Calculated properties

Formula; Functional; Remark; Lowest plasmon energy ħω_p (highest-conductivity or averaged polarization) [eV]
1T-tantalum diselenide; r2SCAN, for the best-conducting or the mean polarisation; above a zero of ε1 at 2.46 eV that is too damped to count; 21.12